DFT results

| Crystal | Space group | System | Theory | Remark | Effective E<sub>f</sub> of the defect in stoichiometric material at low T [eV] |
|---|---|---|---|---|---|
| vanadium disilicide (VSi<sub>2</sub>) | No. 180 | interstitial Si | RPBE + dilute-defect thermodynamics | not checked against measurements | 4.40 |
| Rh<sub>2</sub>Si | No. 62 | Si-on-Rh antisite defect, Rh (4c), 1NN: Si, 2.47 Å | r2SCAN + dilute-defect thermodynamics | not checked against measurements | 2.81 |
| platinum dialuminide (PtAl<sub>2</sub>) | No. 225 | Al-on-Pt antisite defect | PBEsol + dilute-defect thermodynamics | not checked against measurements | 1.22 |
| cobalt monosilicide (CoSi) | No. 198 | interstitial Co | r2SCAN + dilute-defect thermodynamics | not checked against measurements | 4.62 |